First-principles data

Compound, Space group, Theory, Calculated VBM–CBM gap [eV]
Co3O8P2, "P-1, No. 2", PBEsol+DMFT, 5.36